Calculated properties

[DFT (r2SCAN)] amorphous InGaZnO4 (cooled at 270 K/ps), In atom (bonded to 5 O; to 6 O without the defect; 3.61 Å from the defect) at interstitial H (charge -1; as a hydroxyl; nearest metals Zn at 2.4 Å, Ga at 2.4 Å, Ga at 2.5 Å, In at 2.7 Å and Zn at 2.7 Å) (remark: not checked against measurements; a learned potential made the glass; the structure isn't a minimum in HSE06; it may ionize in a larger cell; metals trap two of the electrons, and in HSE06 such forms are almost never as stable as charge +1; without the cell's charged background, about 0.2 eV higher per unit of positive charge; with the core hole its sign may differ): initial-state ΔBE(In 1s) vs. the In mean in the defect-free film = 0.05 eV, defect-induced initial-state shift in the In 1s binding energy of the same atom = 0.06 eV